Computed values

Calculations on BiSbTeSe2 (R3m) with r²SCAN+D4 yield an energy of formation of -0.3 eV per atom.